compound & case & functional & remark & energy of the crystal that it was cut from relative to the bulk monoclinic (P21/c) phase [meV per cation] \\
\hline
unsupported 6-cation-layer HfO$_2$ (010) slab cleaved from the centrosymmetric orthorhombic Pbcn phase & Miller indices referred to a 4.9 × 5.7 × 5.2 Å cell, 2 H$_2$O adsorbed per 25 Å² surface cell on each side & LDA on r2SCAN+rVV10 geometries & not checked against measurements & 184.9 \\
free-standing (101) slab of polar orthorhombic (Pca21) Hf$_{0.5}$Zr$_{0.5}$O$_2$ with 8 cation layers & P$_s$ along c, interleaved Hf and Zr atomic layers, double-sided HF adsorption, 1 per side per 37 Å² cell & PBEsol on r2SCAN+rVV10 geometries & not checked against measurements & 55.2 \\